Calculated properties

Q: What does DD-RSH-CAM, as a correction to r²SCAN give for a (001) slab of Sr3Ga2O6 (space group I4/mmm)?
A: The depth of the DD-RSH-CAM conduction band minimum below the vacuum level is 1.68 eV and the DD-RSH-CAM ionization energy (IE) of the lowest-energy facet is 6.01 eV.

Q: What does DD-RSH-CAM, as a correction to r²SCAN give for a (010) slab of In4Te3 (space group Pnnm)?
A: The depth of the DD-RSH-CAM conduction band minimum below the vacuum level is 4.00 eV and the DD-RSH-CAM ionization energy (IE) of the lowest-energy facet is 4.61 eV.

Task: estimate the DD-RSH-CAM, as a correction to r²SCAN result for a (001) slab of RbPO3 (space group Pnma) (remark: the crystal distorts in a learned potential).
Answer: depth of the DD-RSH-CAM conduction band minimum below the vacuum level -0.41 eV and DD-RSH-CAM ionization energy (IE) of the lowest-energy facet 9.56 eV

Q: What does DD-RSH-CAM, as a correction to r²SCAN give for a (100) slab of BeHgSi2P4 (space group I-4)?
A: The depth of the DD-RSH-CAM conduction band minimum below the vacuum level is 3.81 eV and the DD-RSH-CAM ionization energy (IE) of the lowest-energy facet is 5.69 eV.

Q: What does DD-RSH-CAM, as a correction to r²SCAN+rVV10 give for a (0001) slab of SbSiTe3 (space group R-3)?
A: The depth of the DD-RSH-CAM conduction band minimum below the vacuum level is 3.93 eV and the DD-RSH-CAM ionization energy (IE) of the lowest-energy facet is 4.64 eV.

Task: estimate the DD-RSH-CAM, as a correction to r²SCAN result for a (01-12) slab of CaSn(BO3)2 (space group R-3) (remark: about 0.9 eV less on a face of like energy).
Answer: depth of the DD-RSH-CAM conduction band minimum below the vacuum level 2.28 eV and DD-RSH-CAM ionization energy (IE) of the lowest-energy facet 10.31 eV

Task: estimate the DD-RSH-CAM, as a correction to r²SCAN result for a (0001) slab of rhombohedral Al4C3.
Answer: depth of the DD-RSH-CAM conduction band minimum below the vacuum level 2.23 eV and DD-RSH-CAM ionization energy (IE) of the lowest-energy facet 4.55 eV